compound & space group & system & method & result \\
\hline
Ni$_2$Al$_5$ & C2/c & (001) facet, 13.2 Å film & DFT (PBEsol) & average distance from each atom to its closest neighbor 2.391 Å; extent of the slab's atomic coordinates along the surface normal 11.87 Å; shortest interatomic distance d$_{min}$ 2.273 Å \\
Co$_2$Pt & I4/mmm & (110) facet, 5.6 Å film & DFT (PBEsol) & average distance from each atom to its closest neighbor 2.419 Å; extent of the slab's atomic coordinates along the surface normal 3.811 Å; shortest interatomic distance d$_{min}$ 2.323 Å \\
Au$_3$Ag$_5$ & I-4m2 & (100) facet, 6.1 Å film & r2SCAN meta-GGA & average distance from each atom to its closest neighbor 2.860 Å; extent of the slab's atomic coordinates along the surface normal 4.173 Å; shortest interatomic distance d$_{min}$ 2.843 Å \\
Fe$_3$S & I-4 & (100) facet, 8.9 Å film & DFT (PBEsol) & average distance from each atom to its closest neighbor 2.214 Å; extent of the slab's atomic coordinates along the surface normal 8.783 Å; shortest interatomic distance d$_{min}$ 2.137 Å \\
ScAg$_2$InO$_4$ & P-3m1 & (10-10) facet, 14.0 Å film & HSE06 hybrid DFT & average distance from each atom to its closest neighbor 2.077 Å; extent of the slab's atomic coordinates along the surface normal 13.31 Å; shortest interatomic distance d$_{min}$ 2.013 Å \\
BeCdSSe & P3m1 & (11-20) surface, 5.7 Å film & HSE06 hybrid DFT & average distance from each atom to its closest neighbor 2.213 Å; extent of the slab's atomic coordinates along the surface normal 4.553 Å; shortest interatomic distance d$_{min}$ 2.048 Å \\
SrPd$_2$Al & Pmmn & (010) facet, 13.7 Å film & r2SCAN meta-GGA & average distance from each atom to its closest neighbor 2.705 Å; extent of the slab's atomic coordinates along the surface normal 12.87 Å; shortest interatomic distance d$_{min}$ 2.514 Å \\
Ti$_2$Mo$_2$N$_3$ & I4/mmm & (100) facet, 10.5 Å film & r2SCAN meta-GGA & average distance from each atom to its closest neighbor 2.053 Å; extent of the slab's atomic coordinates along the surface normal 8.681 Å; shortest interatomic distance d$_{min}$ 1.972 Å \\
LaCuO3 & Ama2 & (010) surface, 19.0 Å film & HSE06 hybrid DFT & average distance from each atom to its closest neighbor 1.940 Å; extent of the slab's atomic coordinates along the surface normal 16.89 Å; shortest interatomic distance d$_{min}$ 1.790 Å \\
YAsS4 & P-1 & sheet, 1 layer & HSE06+D3 & average distance from each atom to its closest neighbor 2.248 Å; out-of-plane distance between the outermost atoms 5.310 Å; a-axis lattice constant 6.562 Å; cell length b 6.657 Å \\
SnAu & Pm-3m & (110) surface, 7.4 Å film & r2SCAN meta-GGA & average distance from each atom to its closest neighbor 2.992 Å; extent of the slab's atomic coordinates along the surface normal 5.066 Å; shortest interatomic distance d$_{min}$ 2.933 Å \\
Fe$_2$B & I4/mcm & (100) facet, 10.0 Å film & DFT (PBEsol) & average distance from each atom to its closest neighbor 2.090 Å; extent of the slab's atomic coordinates along the surface normal 8.959 Å; shortest interatomic distance d$_{min}$ 2.078 Å \\